Q: What does DFT-LDA give for orthorhombic ordered LaAu₂Zn₁.₅Cd₀.₅ [No. 21] (remark: doubtful: it includes the strain energy of another functional's geometry)?
A: The energy of mixing from LaAu2Zn2 and LaAu2Cd2 in the I4/mmm structure is 8.403 meV/atom.